First-principles data

## Si(001)–SiO₂ interface, O atom (bonded to 2 Si at 1.60 to 1.66 Å with an angle of 136°; 3.3 Å from the defect's centre; 0.6 Å into the Si from the interface) at a Si dangling bond (backed by three Si, a model of the Pb1 centre) with P in place of the Si (charge 0; 0.6 Å into the Si from the interface) in a stack
r2SCAN ΔSCF on HSE06 geometries results
remark: atoms' shifts narrowly missed their lab check; one small model of the interface; includes this model's interface dipole
core-level O 1s binding-energy shift (relative to the mean line inside the amorphous SiO2 without the defect): -1.47 eV

## amorphous Al2O3 with 7.2 OH per nm², O atom (bonded to C and Ti; one of 2 alike) of intact adsorbed Ti(OiPr)4, coverage 0.45 per nm²
r2SCAN ΔSCF on r2SCAN+rVV10 geometries results
remark: not checked against measurements; one small patch, and a learned potential made the glass; the surface is metastable, as it has a lower form; a bond of the surface opens
core-level O 1s binding-energy shift (relative to O bonded to C and Ti in gaseous Ti(OiPr)4): 0.40 eV
initial-state part of the O 1s shift (relative to O bonded to C and Ti in gaseous Ti(OiPr)4): 1.22 eV
final-state (screening) part of the O 1s shift (relative to O bonded to C and Ti in gaseous Ti(OiPr)4): -0.82 eV